Simulation summary

- tetragonal BiOBr(001)/trigonal SnSe2(0001) heterointerface: r²SCAN+rVV10 with HSE06 band edges VBO (film − the substrate) -1.35 eV, CBO (film − the substrate) 0.178 eV
- rhombohedral Al2O3(0001)/rhombohedral Ga2O3(0001) heterointerface: r²SCAN+rVV10 with HSE06 band edges VBO (film − the substrate) -0.0660 eV, CBO (film − the substrate) 3.50 eV; vs expt.: the interface of Ga2O3 with Al2O3: valence band offset = 0.07 eV (Ga2O3's edge is the higher, film, Al2O3 by ALD, type I, error 0.20 eV, XPS); the interface of Ga2O3 with Al2O3 (γ): conduction band offset = 1.9 eV (Al2O3's edge is the higher, film, Al2O3 by pulsed laser deposition)
- rhombohedral Sb2Te3(0001)/trigonal Mg4Ta2O9(0001) heterointerface: r²SCAN+rVV10 with HSE06 band edges VBO (film − the substrate) 1.42 eV, CBO (film − the substrate) -4.26 eV
- tetragonal BAsO4(100)/cubic InSb(100) heterointerface, fit 2: r²SCAN+rVV10 with HSE06 band edges VBO (film − the substrate) -5.44 eV, CBO (film − the substrate) 1.21 eV